crystal; space group; method; result
rhombohedral AuSn₂Te; R3m, rhombohedral; r2SCAN+rVV10; "mean Bader charge on gold atoms -0.85 e; mean Bader charge on tin atoms 0.68 e; mean Bader charge on tellurium atoms -0.52 e"
orthorhombic Zr₆NbZn; Fmmm, orthorhombic; DFT (r2SCAN); "distance between nearest zirconium atoms 2.95 angstrom; minimum Zr–Nb interatomic distance 3.04 angstrom; minimum Zr–Zn interatomic distance 3.04 angstrom"